{"compound": "MgP5PtSc3", "space_group": "R-3m, #166", "method": "r²SCAN+rVV10", "V/N [Å3/atom]": 18.2}